We ran r2SCAN meta-GGA on Mg2Cd5STe6 (space group Cm) (-1% uniaxial strain along [010]) and found that its lattice constant a is 32.52 Å, its lattice constant b is 4.507 Å, its lattice constant c is 6.434 Å, its density is 5.057 g/cm³, its mean distance to the nearest neighbour is 2.723 Å and its shortest distance from Cd to its first shell of neighbours is 2.579 Å.
We ran HSE06+D3 on C4H6N2S2Ge (space group Pmmn) and found that its lattice constant a is 7.572 Å, its lattice constant b is 9.835 Å, its lattice constant c is 5.628 Å, its density is 1.734 g/cm³ and its mean distance to the nearest neighbour is 1.230 Å.